{"formula": "amorphous SiO2 surface at a coverage of 4.1 OH per nm²", "case": "N atom (in a molecule with no bond to the surface; bonded to 2 C and Si; accepting an H bond from O; one of 2 alike) of intact adsorbed SiH(NMe2)3, adsorbed at an areal density of 0.69/nm²", "xc": "r²SCAN+rVV10", "remark": "one small patch, and a learned potential made the glass; the surface is metastable, as it has a lower form", "minimum N–C bond length [angstrom]": 1.46, "length of the longest nitrogen–carbon bond [angstrom]": 1.47, "d(N–Si) [angstrom]": 1.75, "d(H···A) of the H-bond accepted from O [angstrom]": 1.76, "vertical distance above the highest heavy atom of the adsorbate-free surface [angstrom]": 0.5}